Computed values

formula  space group  system  theory  remark  result
NbV₂Ru₆Zn₃  Immm, No. 71  -  hybrid DFT (HSE06)  -  average DOS within approximately ±0.4 eV of the Fermi level 0.644 states/eV per atom; mixing energy relative to NbRu₂Zn and VRu₂Zn in the Fm3̄m structure 4.747 meV per atom
TaCo₈(101) slab  I4/mmm, No. 139  9.6-Å-thick slab  DFT-PBEsol  -  E_vac − EF 4.57 eV
TiPtAu(100) slab  P4/nmm, No. 129  10.1-Å-thick slab  AM05  -  average DOS within approximately ±0.2 eV of the Fermi level 0.775 states/eV per atom
SrCu₃Ge₂(110) slab  C2/m, No. 12  7.8-Å-thick slab  DFT (r2SCAN)  -  E_vac − EF 3.44 eV
wurtzite manganese telluride(112̄0) slab  -  6.6-Å-thick slab  DFT (LDA)  not the ground state; doubtful: it includes the strain energy of another functional's geometry  specific surface energy 0.50 J/m²
Ni₂CuAl(100) slab  I4/mmm, No. 139  3.7-Å-thick slab  DFT-PBEsol  -  E_vac − EF 4.74 eV
Rb₂SrSn₂Se₄(010) slab  C2/m, No. 12  8.4-Å-thick slab  hybrid DFT (HSE06)  -  specific surface energy 0.24 J/m²
HfO2  -  (100) film, about 7 Å thick  DFT-PBEsol  -  a-axis length 3.565 Å; unit-cell parameter b 5.145 Å; average nearest-neighbor distance ⟨dNN⟩ 1.998 Å; geometric thickness (center to center of the outermost atoms) 5.612 Å